Calculated properties

Within r2SCAN ΔSCF on r2SCAN+rVV10 geometries, a Hf atom (in C6H20HfLaN3O2; bonded to O and 3 N) of the adsorbed product of the step La-O-H* + Hf(NMe2)4 → La-O-Hf(NMe2)3* + HNMe2 (earlier: LaCp3 binds at O-H and loses Cp as CpH, then H2O replaces the grafted group's Cp with OH, releasing CpH (twice)) on (101)-oriented α-cristobalite SiO2 with a single-silanol surface concentration of 4.9 × 10¹⁴ cm⁻² (0.61 nm⁻² coverage) (remark: not checked against measurements; the product may have lower forms; less sure for a transition metal in a compound) is found to have an initial-state part of the Hf 4f7/2 shift (relative to Hf bonded to 4 N in gaseous Hf(NMe2)4) of 0.81 eV.